Computed values

Task: estimate the r2SCAN result for Li3Tl2Br5 (C2/m).
Answer: average electron effective mass 0.63 mₑ